Calculated properties

We ran DD-PBE0 on HSE06 geometries on arsenic incorporated on the oxygen sublattice (As(O)) in bixbyite In2O3 [Ia-3] (charge +2, spin 1/2, about C1 symmetry, nucleus: In with 5 O at 2.09 to 2.24 Å and 1 As at 2.76 Å, 2.76 Å from the atom with the most spin) (remark: this charge is never the stable one) and found that its quadrupole coupling eQVzz/h of ¹¹⁵In is 226 MHz and its net spin on the atom (in its Voronoi cell) is 0.042 electrons.